{"compound": "α-Al2O3 (0001) (hydroxylated, bridging OH: 15.3 nm⁻²)", "system": "C atom (in C3H7AlO; bonded to 3 H and C; one of 2 alike) of the adsorbed product of the step O-H* + O-AlMe(OiPr)* → (O)2Al(OiPr)* + CH4 (earlier: AlMe2(OiPr) monomer binds at O-H and loses Me as CH4), θ = 0.73 nm⁻²", "method": "PBEsol ΔSCF on r2SCAN+rVV10 geometries", "remark": "its lab check passed, but had no case like this; the product may have lower forms", "C 1s core-level binding energy (CLBE, from the surface's pre-adsorption vacuum level, aligned to one measured peak) [eV]": 289.19}